Q: What does DFT-r2SCAN give for Mn₃Co₄Ge [P4/mmm]?
A: The formation enthalpy is -0.20 eV/atom.